crystal & space group & method & hyperbolic bandwidth [eV] & absorptive part ε_2 of the interband dielectric function averaged from 800 to 2500 nm \\
\hline
HfMoGa & Imma & DFT (r2SCAN) & 0.00 & 34 \\